At the r2SCAN+rVV10 level, YbH₆P₃O₆ (#12) shows an electrons per atom (filled shells, Yb 5d) of 1.2, a band centre from the valence band top (filled shells, Yb 5d) of -3.78 eV, an electrons per atom (filled shells, Yb 4f) of 13, a band centre from the valence band top (filled shells, Yb 4f) of -1.20 eV, an electrons per atom (filled shells, H 1s) of 1.0 and a band centre from the valence band top (filled shells, H 1s) of -4.39 eV.
According to r2SCAN+rVV10, Sr₃Ge₂As₄ (#14) has a bulk modulus of 49 GPa.
According to r2SCAN + SOC, ZnPtRhNi (#119) has a magnetic anisotropy constant of -2.71 MJ/m³, a magnetic anisotropy energy of -0.45 meV per magnetic atom and a spin magnetisation of 0.37 T.
At the r²SCAN level, CoTiSc (#189) shows a unscreened plasma energy of free electrons of 2.87 eV, a least unscreened plasma energy over polarisations of 2.26 eV, a lowest plasmon of 13.60 eV, a sunlight absorbed by an opaque piece of 46 %, a daylight through a 10 nm film of 20 % and a width of hyperbolic range of 0.00 eV.